| compound | symmetry | system | functional | remark | E_surf [J/m2] |
|---|---|---|---|---|---|
| NaHFCl | #160 | (11-20) facet, thickness t = 4.1 Å | PET-MAD-S 1.6+D3(BJ) (machine-learned potential) | - | 0.18 |
| intermetallic CoCuAl2 | #123 | (110) facet, thickness t = 10.1 Å | r2SCAN | doubtful | 1.68 |
| magnesium zinc oxide Mg3Zn2O5 | #139 | (110) facet, thickness t = 6.4 Å | r²SCAN+D3(BJ)-ATM | - | 1.15 |
| intermetallic Fe2RhCo | #225 | (110) facet, thickness t = 6.1 Å | PBEsol | - | 2.36 |